Simulation summary

According to GGA-PBE, a (0 0 1)-oriented Sb2 Sn2 Ti3 surface (C2/m) (10.7 Å slab) has a D(E) averaged from about 0.2 eV below to about 0.2 eV above E_F of 0.887 states/eV per atom.
According to GGA-PBEsol, WMo3C4 (Imm2) has a D(E) averaged from about 0.2 eV below to about 0.2 eV above E_F of 0.194 states/eV per atom.
At the optB88-vdW level, S5 Ta3 Te1 (Cm) shows a D(E) averaged from about 0.2 eV below to about 0.2 eV above E_F of 0.342 states/eV per atom.
According to GGA-PBEsol, a (0 0 1)-oriented Pt1 Sn4 surface (Ccce) (6.4 Å slab) has a D(E) averaged from about 0.2 eV below to about 0.2 eV above E_F of 0.495 states/eV per atom.
According to GGA-PBEsol, Co1 Pt1 Si2 (Pmc2_1) has a D(E) averaged from about 0.2 eV below to about 0.2 eV above E_F of 0.230 states/eV per atom.
At the LDA level, Co1 Ga1 Hf1 (P-62m) shows a D(E) averaged from about 0.2 eV below to about 0.2 eV above E_F of 0.685 states/eV per atom.
At the vdW-DF2 level, Co1 Ni1 Pd1 (P3m1) shows a D(E) averaged from about 0.2 eV below to about 0.2 eV above E_F of 1.165 states/eV per atom, a mean carrier speed at the Fermi energy of 3.086 10⁵ m/s, an electron spin polarization in an energy window around E_F of -73.54 % and a largest atomic spin magnetic moment of 1.795 Bohr magnetons.
At the r²SCAN level, AgFeAs (P4/nmm) (remark: doubtful) shows a D(E) averaged from about 0.2 eV below to about 0.2 eV above E_F of 0.400 states/eV per atom.
At the GGA-PBE level, the (010) surface of PtCuSn2 (Pnnm) (10.5 Å film) shows a D(E) averaged from about 0.2 eV below to about 0.2 eV above E_F of 0.558 states/eV per atom.
At the r²SCAN level, a (1 0 0)-oriented As2 Mo1 Nb1 surface (Imm2) (10.0 Å slab) shows a D(E) averaged from about 0.2 eV below to about 0.2 eV above E_F of 0.714 states/eV per atom.
At the GGA-PBEsol level, ordered In0.5Ga0.5Te (R-3m) shows a D(E) averaged from about 0.2 eV below to about 0.2 eV above E_F of 0.418 states/eV per atom and a mean carrier speed at the Fermi energy of 9.346 10⁵ m/s.
At the r²SCAN level, a sheet of Al1 Ta1 Te4 (P2/m) (1 ML) (remark: doubtful: the k-mesh, or the interpolation on it, may be too coarse) shows a D(E) averaged from about 0.2 eV below to about 0.2 eV above E_F of 0.214 states/eV per atom.
At the GGA-PBEsol level, the (100) surface of CoCu4 (C2/m) (11.0 Å film) shows a D(E) averaged from about 0.2 eV below to about 0.2 eV above E_F of 0.817 states/eV per atom, an electron spin polarization in an energy window around E_F of -55.97 % and a largest atomic spin magnetic moment of 1.566 Bohr magnetons.
At the LDA level, a (11-20)-oriented WC-type tantalum carbide surface (4.5 Å slab) shows a D(E) averaged from about 0.2 eV below to about 0.2 eV above E_F of 0.566 states/eV per atom.
According to PW91, a (11-20)-oriented C1 N1 Nb2 surface (P3m1) (9.8 Å slab) has a D(E) averaged from about 0.2 eV below to about 0.2 eV above E_F of 0.570 states/eV per atom.
At the GGA-PBE level, the (001) surface of Ru2Ir (C2/m) (6.2 Å film) shows a D(E) averaged from about 0.2 eV below to about 0.2 eV above E_F of 1.417 states/eV per atom.
At the PBE+D3(BJ) level, a sheet of ordered W0.5Mo0.5Te2 (Pmn2_1) (number of layers: 2) shows a D(E) averaged from about 0.2 eV below to about 0.2 eV above E_F of 0.223 states/eV per atom.
According to PW91, a (0001)-oriented Ag1 Li2 P1 surface (P6_3/mmc) (15.3 Å slab) has a D(E) averaged from about 0.2 eV below to about 0.2 eV above E_F of 0.070 states/eV per atom.
At the GGA-PBE level, a (1 0 0)-oriented Ir1 O4 W1 surface (P-42_1m) (6.9 Å slab) shows a D(E) averaged from about 0.2 eV below to about 0.2 eV above E_F of 0.369 states/eV per atom.
According to GGA-PBE, CuCoAl2 (P4/mmm) has a D(E) averaged from about 0.2 eV below to about 0.2 eV above E_F of 0.464 states/eV per atom and a mean carrier speed at the Fermi energy of 4.491 10⁵ m/s.
At the PBE+D3(BJ) level, a sheet of beta-molybdenum ditelluride (number of layers: 2) shows a D(E) averaged from about 0.2 eV below to about 0.2 eV above E_F of 0.312 states/eV per atom.
According to r²SCAN, Hg2 Rb1 (Imma) has a D(E) averaged from about 0.2 eV below to about 0.2 eV above E_F of 0.551 states/eV per atom.
At the PBE+SOC level, a (0 0 1)-oriented gold surface (6.1 Å slab) shows a D(E) averaged from about 0.2 eV below to about 0.2 eV above E_F of 0.326 states/eV per atom.
At the r²SCAN level, a (1 1 0)-oriented Bi1 Li1 surface (P4/mmm) (14.2 Å slab) shows a D(E) averaged from about 0.2 eV below to about 0.2 eV above E_F of 0.397 states/eV per atom.